Simulation summary

Formula & Space group & Method & Result \\
\hline
rhombohedral SnTiS$_{2}$ & No. 166 & r2SCAN & 11 component of the elastic stiffness tensor in Voigt notation 122 GPa; 12 component of the elastic stiffness tensor in Voigt notation 38.4 GPa; 13 component of the elastic stiffness tensor in Voigt notation 22.8 GPa; 33 component of the elastic stiffness tensor in Voigt notation 160 GPa; 44 component of the elastic stiffness tensor in Voigt notation 9.4 GPa; 14 component of the elastic stiffness tensor in Voigt notation -0.9 GPa \\
orthorhombic Ir$_{5}$CrTi$_{6}$ & No. 65 & r2SCAN & 11 component of the elastic stiffness tensor in Voigt notation 355 GPa; 12 component of the elastic stiffness tensor in Voigt notation 182 GPa; 13 component of the elastic stiffness tensor in Voigt notation 187 GPa; 22 component of the elastic stiffness tensor in Voigt notation 358 GPa; 23 component of the elastic stiffness tensor in Voigt notation 182 GPa; 33 component of the elastic stiffness tensor in Voigt notation 307 GPa \\